Simulation summary

When a substitutional Ga impurity at the Sn site in tetragonal Au₄In₂SnSb (I4/mmm, no. 139) (1 of 4 replaced) is calculated with HSE12 (remark: doubtful), the density of states within about 0.4 eV of the Fermi level is 0.308 states/eV per atom.
When tetragonal Mn₂RhAuSb₂ (P-4m2, no. 115) is calculated with DFT-LDA (remark: doubtful), the density of states within about 0.4 eV of the Fermi level is 0.308 states/eV per atom.
When a neutral Ca monovacancy (5-fold site) in orthorhombic Ca₅TaN₄F₂ (Amm2, no. 38) (cell size N_atoms = 36) is calculated with r2SCAN meta-GGA (remark: doubtful: a missing or small moment may come from starting with too little spin, or none), the density of states within about 0.4 eV of the Fermi level is 0.080 states/eV per atom.
We ran r2SCAN meta-GGA on MnRu2As (Fm-3m) and found that its density of states within about 0.4 eV of the Fermi level is 0.515 states/eV per atom, its spin polarisation near the Fermi level is 88.95 % and its largest spin moment on one atom is 3.654 μB.